Cs$_{2}$Tl$_{2}$SnBr$_{6}$ [No. 12] / r2SCAN+rVV10 / E(VB) − E(VB−1): 0.68 eV